At the r²SCAN level, a (11-20)-oriented rhombohedral In₄PSb₃ surface (R3m, #160) (9.0 Å thick film) shows a nearest-neighbor distance averaged over all atoms of 2.717 angstrom, a height difference between the highest and lowest nuclei in the film of 7.649 angstrom and a closest atom–atom distance of 2.521 angstrom.
At the HSE06 level, a (001)-oriented tetragonal CdAs₂ surface (P4₁2₁2, #92) (10.3 Å thick film) shows a nearest-neighbor distance averaged over all atoms of 2.482 angstrom, a height difference between the highest and lowest nuclei in the film of 8.242 angstrom and a closest atom–atom distance of 2.404 angstrom.